Simulation summary

a-InGaZnO4 (low density, 5.24 g/cc), O atom (bonded to 2 In and 2 Ga; 3.58 Å from the defect) at interstitial H (charge -1; as a hydroxyl; nearest metals Ga at 2.4 Å, Zn at 2.8 Å, In at 2.9 Å, Ga at 3.0 Å and Ga at 3.2 Å) by r2SCAN meta-GGA (remark: not checked against measurements; a learned potential made the glass; it may ionize in a larger cell; metals trap two of the electrons, and in HSE06 such forms are almost never as stable as charge +1; includes a lasting rearrangement of the glass; without the cell's charged background, about 0.2 eV higher per unit of positive charge; with the core hole its sign may differ) → O 1s BE shift (initial state only) vs. mean O BE of the defect-free film 0.23 eV, O 1s binding energy shift in the initial-state approximation, relative to the same atom without the defect 0.03 eV